Q: What does PET-MAD-S 1.6 (machine-learned potential) give for MgIn2Se2S2 (space group P1)?
A: The formation energy is -0.98 eV per atom.

Task: estimate the PBEsol result for GaScIn2N4 (space group Cm) (+2% biaxial strain in the (100) plane).
Answer: energy relative to the unstrained cell 11.44 meV/atom and mean in-plane stress, positive in tension 7.703 GPa

Q: What does PBEsol give for Ta3Ag2Au (space group C2/m)?
A: The volume is 16.9 Å³ per atom.

Task: estimate the PET-MAD-S 1.6 (machine-learned potential) result for InBN2 (space group P-4m2) (+0.75% equibiaxial strain in (110)).
Answer: mean lattice thermal conductivity at 300 K 28.40 W/(m K), lattice thermal conductivity across the c axis at 300 K 29.62 W/(m K), lattice thermal conductivity along the c axis at 300 K 25.96 W/(m K) and mean lattice thermal conductivity at 300 K with a single isotope of each element 28.57 W/(m K)